DFT results

| formula | space group | functional | V/N [Å³/atom] |
|---|---|---|---|
| TaIrPtNi | Pmmm | MACE-MPA-0 (machine-learned potential) | 14.5 |
| Pt4Ti3 | I4/mmm, no. 139 | DFT-HSE06 | 15.8 |